Calculations on the gas-phase reaction Zn(acac)2(PMe3) → Zn(acac)2 + PMe3 (acac: acetylacetonato) with a collision-limit estimate on r²SCAN-D4//PBE0-D3(BJ) (remark: not checked against measurements) yield a log10 of the upper-bound first-order rate constant (s⁻¹) in the high-pressure limit at 200 °C of 12.0 and a log10 of the upper-bound first-order rate constant (s⁻¹) in the high-pressure limit at 300 °C of 12.9.
With a collision-limit estimate on ωB97M(2)//PBE0-D3(BJ), we obtain for the gas-phase reaction LaCl2 → LaCl + Cl (remark: not checked against measurements; a ground state's spin is unsure) a log10 of the upper-bound first-order rate constant (s⁻¹) in the high-pressure limit at 200 °C of -40.0, a log10 of the upper-bound first-order rate constant (s⁻¹) in the high-pressure limit at 300 °C of -30.3 and a log10 of the upper-bound first-order rate constant (s⁻¹) in the high-pressure limit at 400 °C of -23.5.